{"compound": "sapphire (alumina)", "system": "N-N pair (N_O–N_O), charge +1, spin 1/2, about C1 symmetry, nucleus: Al with 4 O at 1.76 to 2.22 Å and 2 N at 1.86 to 2.05 Å, 2.05 Å from the atom with the most spin", "method": "DD-PBE0 on HSE06 geometries", "remark": "the isotropic part lacks core polarization", "isotropic ²⁷Al hyperfine coupling a [MHz]": -26.7, "axial ²⁷Al hyperfine coupling b (A∥ = a + 2b) [MHz]": 3.90}